First-principles data

PBEsol run on magnesium tin nitride (MgSnN2) (space group R3m, no. 160), constrained to the MgGeN2 lattice finished: lowest optical-branch frequency at the BZ center (negative for an imaginary mode) = 68.52 cm⁻¹